Calculated properties

formula, symmetry, case, theory, remark, result
ordered NiGe₀.₂₅Si₀.₇₅, P2₁/m, "(012) surface plane, slab: large", RPBE, -, adsorption energy of H2O by RPBE -0.18 eV; adsorption energy of NH3 by RPBE -0.71 eV; adsorption energy of H2O less that of NH3 by RPBE 0.53 eV
Cu8As15TeO48, C2, "(001) surface, slab: large", RPBE, relaxed again to a volume 11% larger than its try's, adsorption energy of H2O by RPBE -0.73 eV